{"compound": "S-decorated Cu Σ5(310) grain boundary (one S in void 1, one substituting for Cu at the compressed site)", "method": "PET-MAD (a learned potential)", "segregation energy per point defect [eV]": -0.879, "GB excess volume [angstrom]": 1.86}